Formula & Functional & Remark & Result \\
\hline
amorphous GeAsPTe (atomic ratio Ge:As:P:Te = 20:26:14:40) & r2SCAN with HSE06's shift & a learned potential made the glass & refractive index at a wavelength of 1550 nm 4.505 \\
amorphous Al–B–Si–Sr–O (21.1 at.% Al, 9.8 at.% B, 6.3 at.% Si, 2 at.% Sr and 60.9 at.% O) & r2SCAN+rVV10 & a learned potential made the glass & gravimetric density 2.750 g/cm³; elastic modulus (E) 91.0 GPa; mean cationic coordination number ⟨CN⟩ 4.20; bond length averaged over all bonds 1.767 Å; formation energy per atom -3.01 eV per atom \\